Computed values

| Formula | Case | Theory | Remark | Molecular adsorption energy (negative if bound) [eV] |
|---|---|---|---|---|
| a-Al2O3 with an OH site density of 7.2 sites/nm² | MoCl5 adsorbed on a full inhibitor layer of methanethiol (bound by MeSH + OH* → CH3S* + H2O; 4.5 per nm²), lateral cell area: 1.11 nm² | r²SCAN+rVV10 | not checked against measurements; one patch of a glass that a learned potential made; the slab has a lower form | -1.53 |